Computed values

| Crystal | Space group | System | Method | Remark | Result |
|---|---|---|---|---|---|
| Si(100)-p(2×2) (clean, buckled dimers) | - | band of the umbrella of CH3 bonded to N (4 modes per cell) at the reacting site after the step Hf(NEtMe)4 → Hf(NEtMe)3* + NEtMe*, 1.2 nm² cell | r2SCAN+rVV10 | not checked against measurements; the product may have lower forms | infrared band strength per cell for out-of-plane polarisation 1.6 km/mol |
| bare diamond(100), with symmetric dimers (2×1) | - | surface C atom (bonded to 3 C, and to O of the adsorbate; 0.1 Å above the adsorbate-free surface's top heavy atom) beside reacted H2O (split into OH (on C) and H (on C)), coverage 0.99 per nm² | PBEsol ΔSCF on r2SCAN+rVV10 geometries | other products may be lower | EB(C 1s) (adsorbate-free surface E_vac = 0, calibrated to one experimental line) 292.02 eV; C 1s chemical shift referenced to the substrate's own C 1s line 0.96 eV |
| (001) surface of SnF4 | - | reaction Sn* + 4 F* + 3 H2O(g) → Sn vacancy + SnF(OH)3(g) + 3 HF(g) at a top Sn atom (originally bonded to 6 F), 1.65 nm² cell | HSE06-D3(BJ)//r2SCAN+rVV10 | r2SCAN+rVV10 missed its lab check on which materials etch | overall reaction energy per removed atom 4.72 eV |
| a-HfO2 surface, no adsorbates | - | etch step COF2(g) → COF (on 1 Hf and 1 O) + F (on 2 Hf), with the surface's O-Hf formed, and Hf-O and O-Hf parted (COF2 breaking its C-F bond), 1.19 nm² cell | HSE06-D3(BJ)//r2SCAN+rVV10 | not checked against measurements; one patch of a glass that a learned potential made | pre-reaction adsorption energy, negative for a bound state -1.00 eV; product energy with respect to the separated reactants -2.84 eV |
| tetragonal W5Si3 | I4/mcm, tetragonal | Cl at a vacancy of W near W on Si's site, replacing one 8h Si atom | r²SCAN | - | point-defect relaxation volume from a 192-site supercell calculation 10.7 Å3; minimum interatomic distance between the defect atom and W 2.33 Å; net atomic charge of the Cl defect atom from Bader analysis -0.76 e |
| amorphous Ga-Zn oxide (Ga:Zn = 1:5) | - | O atom (bonded to 4 Zn; 3.57 Å from the defect) at an O vacancy (charge +2; the missing O was bonded to 2 Ga and 1 Zn; nearest metals Ga at 1.9 Å, Zn at 2.2 Å, Zn at 3.3 Å, Zn at 3.5 Å and Zn at 3.5 Å) | HSE06 on r2SCAN geometries | such values missed their lab check; a learned potential made the glass; includes a lasting rearrangement of the glass | C_Q (e²qQ/h) of ¹⁷O 5.18 MHz |
| 2-QL Al2Se3 film (α-In2Se3 prototype) with AcBbA–BcCaB stacking and a tetrahedral–tetrahedral interface | - | sites lettered from the bottom, anions in capitals | HSE06 on r2SCAN+rVV10 geometries | not checked against measurements | vacuum-aligned VBM (top-side vacuum, at fractional distance 0.24 from Γ to M) -7.104 eV; projected weight of the highest-energy valence band state on layer 1 from the bottom 99 %; projected weight of the highest-energy valence band state on layer 2 from the bottom 1 %; M-point conduction-band minimum (CBM) measured from the upper-surface vacuum level -4.832 eV; proportion of the conduction-band-edge state localised in layer 1 from the bottom 33 %; proportion of the conduction-band-edge state localised in layer 2 from the bottom 67 % |
| cubic SrTiO3 (Pm-3m) with a 12.5% W fraction on the Ti sublattice (2.1×10²¹ cm⁻³) | - | periodic array of neutral dopants, at the undoped r2SCAN lattice | r²SCAN | not checked against measurements | average linear lattice strain if the cell were allowed to relax 0.320 %; dopant lattice expansion coefficient β = (Δa/a)/N 1.53 Å3; calculated change in Eg due only to the lattice strain from the dopants -0.022 eV |
| gas-phase reaction WH2Cl3 + H2 → WH3Cl2 + HCl | - | - | CCSD(T)//ωB97X-D3(BJ) | the same calculation in ωB97M-V missed its lab check on activation energies; a structure keeps a stray imaginary mode; strong spin-orbit coupling is left out; its basis overbinds saddles with such heavy atoms, so the barrier is probably too low | doublet TS enthalpy relative to isolated reactants (T = 298 K) 93.8 kJ/mol |
| β-Si3N4 | P63/m | C on Si's site next to C on Si's site, net spin 0 μB at charge 0 and 1 μB at charge -1, in a metastable form at charge 0 | HISS | one charge is never the lowest (negative U); the pair isn't bound at some charges; this method missed its lab check | (0/1-) level relative to the valence band maximum 3.34 eV; (0/1-) level's depth below the conduction band minimum 3.29 eV |
| t-ZrO2:Mg (P42/nmc) with 6.25% Mg on the cation sublattice and 3.12% charge-compensating V_O on the O sublattice | - | clamped to the polar phase's (001) plane at 0% biaxial strain, in its own lowest orientation, one quasi-random Zr30Mg2O62 cell | r2SCAN+rVV10 | - | average first-shell bond length of Mg 2.061 Å |
| interstitial H near the interface of amorphous SiO2 on monolayer MoS2 | - | 0.4 Å into the monolayer MoS2 from interface 1, bonded to 1 O at charge +1, bonded to 1 S at charge -1 | HSE06+D3(BJ) | one site in one model; its depth differs with its charge; this method missed its lab check | spacing of the (q/q−1) and (q+1/q) charge transition levels, U_eff = ε(q/q−1) − ε(q+1/q), at q = 0 0.23 eV |
| bare (111)-oriented palladium surface | - | O atom (in C5MoO5; bonded to C; O-C 1.14 Å) of reacted Mo(CO)6 (split into C5MoO5 (on Pd) and CO (on Pd)), coverage 0.95 per nm² | r2SCAN ΔSCF on r2SCAN+rVV10 geometries | not checked against measurements; other products may be lower; a charge-transfer final state, so the main line may lie higher | O 1s XPS chemical shift (work function of the adsorbate-free surface added) from O bound to C in gas-phase molybdenum hexacarbonyl -2.31 eV; final-state (screening) part of the O 1s shift (relative to O bonded to C in gaseous hexacarbonylmolybdenum, after adding the adsorbate-free surface's work function) -2.38 eV |
| zincblende ZnS | - | B hopping between interstitial positions, path: the lowest for long-range travel, charge -1 | r²SCAN | a rival form or path lies close; not checked against measurements | migration barrier at a hydrostatic volumetric strain of -1.5% 0.678 eV; migration barrier at a hydrostatic volumetric strain of +1.5% 0.697 eV; activation energy for migration in the most favorable orientation, (001) biaxial strain of -2% 0.577 eV; activation energy for migration in the most favorable orientation, (001) biaxial strain of +2% 0.597 eV; Em under [110] uniaxial stress at -1% strain (most favourable orientation) 0.643 eV; Em under [110] uniaxial stress at +1% strain (most favourable orientation) 0.632 eV |
| bare (111)-oriented aluminum surface | - | Al atom (in C4H10AlO; bonded to O and C, and to 2 Al of the surface) of the adsorbed product of the step AlMe2(OiPr) → AlMe(OiPr)* + Me*, coverage 0.91 per nm² | r2SCAN+rVV10 | the product may have lower forms | aluminum–oxygen bond length 1.83 Å; aluminum–carbon bond length 1.95 Å; shortest bond length Al-Al (to the surface) 2.64 Å; longest bond length Al-Al (to the surface) 2.66 Å; vertical distance above the highest heavy atom of the adsorbate-free surface 2.1 Å |
| Ta(CH3)2(NH)Cl* → Ta(CH3)(NH)Cl* + CH3* on TaN(10-11) (ε phase, N-term.) | - | - | harmonic transition-state theory on RPBE//rev-vdW-DF2 | - | 200 °C forward rate constant, log10(k/s⁻¹) 7.1; 300 °C forward rate constant, log10(k/s⁻¹) 8.3; 400 °C forward rate constant, log10(k/s⁻¹) 9.1; log₁₀(k_−1/s⁻¹), reverse step, per site with θ = 1 for each reacting adsorbate, T = 300 °C 1.7 |
| reaction of SnCl4 with Si2Cl6 to form Sn(SiCl3)Cl3 and SiCl4 in the gas phase | - | - | PBE0-D3(BJ)//ωB97X-D3(BJ) | not checked against measurements | enthalpy change of the reaction at 298 K -39.4 kJ/mol |
| the reaction H2* → 2 H* on Ir(211) precovered with 2.2 hfac per nm² | - | 1.82 nm² cell, hfac: hexafluoroacetylacetonate | r2SCAN+rVV10//rev-vdW-DF2 | the same calculation in rev-vdW-DF2 missed its lab check on clean surfaces' barriers; the saddle is mainly another motion than the bond's breaking; the clean surface's value is doubtful; the clean surface's cell may differ in width | change in apparent activation energy relative to the clean surface, both measured from the gas phase -0.37 eV |
| the reaction N2O* → NO* + N* on Ru(0001) precovered with 5.9 Cl per nm² | - | 1.02 nm² cell | harmonic transition-state theory on RPBE//rev-vdW-DF2 | - | 200 °C forward rate constant, log10(k/s⁻¹) 8.0; 300 °C forward rate constant, log10(k/s⁻¹) 8.7; 400 °C forward rate constant, log10(k/s⁻¹) 9.2; log₁₀(k_−1/s⁻¹), reverse step, per site with θ = 1 for each reacting adsorbate, T = 300 °C -5.2; log10 γ (reaction probability per gas-phase collision with the surface, no blocking by the layer, 300 °C) -5.6 |
| fluorinated ZnO(10-10) surface of wurtzite, 11.9 F per nm² | - | surface Zn atom (bonded to O and 2 F, and to 2 F of the adsorbate; 2.7 Å below the adsorbate-free surface's top heavy atom) beside reacted NF3 (split into NO (with O from the slab, with no bond to the surface) and 3 × F (on Zn)), coverage 0.75 per nm² | r2SCAN+rVV10 | the surface is metastable, as it has a lower form; other products may be lower | zinc–oxygen bond length 1.94 Å; shortest Zn-F bond distance 1.99 Å; longest Zn-F bond distance 2.09 Å; shortest Zn–F_ads bond distance 1.90 Å; longest Zn–F bond length to the adsorbate 2.07 Å |
| (100) surface of HfF4 | - | ligand transfer F* + AlCl(CH3)2 → Cl* + AlF(CH3)2, which hands Cl to a top Hf atom (originally bonded to 6 F; already with 1 Cl in place of as many F), 1.52 nm² cell | transition-state theory on rev-vdW-DF2//r2SCAN+rVV10 | r2SCAN+rVV10 missed its lab check on barriers; a higher saddle may lie on the way; a lower path may exist; the products lie above the transition state; the saddle may be that of another motion | log10(k/s⁻¹) from the adsorbed state at 150 °C 4.7; log10(k/s⁻¹) from the adsorbed state at 250 °C 6.4; log10(k/s⁻¹) from the adsorbed state at 350 °C 7.5 |
| the gas-phase ligand exchange B(CH3)3 + SiCl(CH3)3 → BCl(CH3)2 + Si(CH3)4 | - | - | ωB97X-D3(BJ) | - | r_B–Cl (new bond in product 1) 1.78 Å; BO_Mayer(B–Cl) of the new bond in product 1 1.27; q_Hirshfeld(B) in product 1 0.20 e; r(Si–C) for the bond formed in the second product 1.88 Å; Mayer bond order of the second product's new silicon–carbon bond 1.12; q_Hirshfeld(Si) in product 2 0.39 e |
| undercoordinated C atom with three Si neighbours near the interface of 4H-SiC/SiO2 on the polar faces of the 4H-SiC | - | 0.8 Å into the 4H-SiC from interface 2, the C face, (000-1), of 4H-SiC against SiO2, total charge +1, reaction: C-H → bare C + H in a nearby bond | r²SCAN | one path at one site in one model; the products have a lower arrangement; the same calculation in HSE06 missed its lab check | energy of the final state relative to the neutral passivated site alone and a hole at the valence edge of 4H-SiC 2.75 eV |
| gaseous Hf(allyl)(NMe2)3 | - | name: (allyl)tris(dimethylamido)hafnium | binary-encounter-Bethe (BEB) theory on G0W0 levels//ωB97X-D3(BJ) | not checked against measurements | σ_ion (total, electron impact, 50 eV) 38.8 Å²; σ_ion (total, electron impact, 70 eV) 40.6 Å²; σ_ion (total, electron impact, 100 eV) 39.1 Å²; σ_ion (total, electron impact, 200 eV) 30.7 Å²; σ_ion (total, electron impact, 500 eV) 17.9 Å²; σ_ion (total, electron impact, 1000 eV) 10.8 Å² |
| freestanding ZrO2 membrane with (001) faces and 6 cation layers, derived from the monoclinic P21/c polymorph | - | 2×1 cell, bare, doped with 1 Y for Zr and 1 interstitial H per 54 Å² cell, dopants in the second cation layer | LDA on r2SCAN+rVV10 geometries | not checked against measurements | E_sol (bixbyite Y2O3 and H2O consumed, monoclinic ZrO2 released) -1.002 eV per Y; doping-induced shift of the dopant-side vacuum level relative to the far-side vacuum level -0.27 eV |
| gaseous Mo(MeCp)(CO)2 | - | name: dicarbonyl(methylcyclopentadienyl)molybdenum | G0W0@ωB97X-D3(BJ)//ωB97X-D3(BJ) | not checked against measurements | binding energy of the occupied level numbered 25 from the HOMO, degenerate sets counted once 24.2 eV; binding energy of the occupied level numbered 26 from the HOMO, degenerate sets counted once 27.2 eV; binding energy of the occupied level numbered 27 from the HOMO, degenerate sets counted once 33.2 eV |
| quartz-type GeO2 | - | complex of substitutional Y on the Ge site and substitutional F on the O site, charge -1, spin 1/2, about C1 symmetry | PBEsol on HSE06 geometries | this charge is never the stable one | combined contribution of all fluorine atoms to the net spin magnetisation 0.13 electrons; combined contribution of all germanium atoms to the net spin magnetisation 0.44 electrons; combined contribution of all oxygen atoms to the net spin magnetisation 0.40 electrons; combined contribution of all yttrium atoms to the net spin magnetisation 0.04 electrons |
| amorphous Ga-Zn oxide (Ga:Zn = 1:2) | - | O atom (bonded to 2 Ga and 2 Zn; 2.92 Å from the defect) at interstitial H (charge -1; as a hydroxyl; nearest metals Ga at 2.4 Å, Ga at 2.6 Å, Zn at 2.6 Å, Zn at 2.8 Å and Zn at 3.0 Å) | LAK on r2SCAN geometries | such values missed their lab check; a learned potential made the glass; metals trap two of the electrons, and in HSE06 such forms are almost never as stable as charge +1 | C_Q (e²qQ/h) of ¹⁷O 3.23 MHz |
| initially clean AlN(10-10) after adsorption of 6.5 F atoms per nm² | - | 0.93 nm² cell | rev-vdW-DF2//r2SCAN+rVV10 | a rebuilt layer, which a real surface needn't reach | change in vacuum level on surface modification, aligned to the potential in the slab interior 1.60 eV |
| Co(CO)3(NO)_ad → Co(CO)3_ad + NO_ad on I-precovered CoSi2(111) (Si-term., 5.4 I_ad/nm²) | - | 1.12 nm² cell | harmonic transition-state theory on RPBE//rev-vdW-DF2 | only an estimate, as no saddle converged; may be too fast, as any rise to the separated fragments isn't counted | log10 γ (reaction probability per gas-phase collision with the surface, no blocking by the layer, 300 °C) -29.8 |
| ScAl7N8 | Cm | Mn on Sc's site, an ordered alloy, with the pure elements as reservoirs | HSE | a hybrid suits this metal reservoir poorly; not checked against measurements | defect formation energy at mid-gap 2.69 eV; most stable charge state with the Fermi level at midgap -1 e; defect formation energy of the +2 charge state for EF at the valence band edge 0.18 eV; defect formation energy of the +1 charge state for EF at the valence band edge 1.24 eV; defect formation energy of the 0 charge state for EF at the valence band edge 2.87 eV; defect formation energy of the -1 charge state for EF at the valence band edge 5.37 eV |
| Ni at the Σ3(111)[1-10] symmetric tilt CTB of fcc Rh | - | substituting for Rh, 3.2 solute atoms per nm² | LDA + Landauer transport | the same calculation in r2SCAN missed its lab check on pure metals' clean boundaries; what a magnetic solute adds depends strongly on the functional; the functionals differ on the solute's moment; may not be converged; its magnetic state is unsure | specific resistance of the spin-up channel 0.294 fΩ m²; specific resistance for spin-down electrons 0.294 fΩ m² |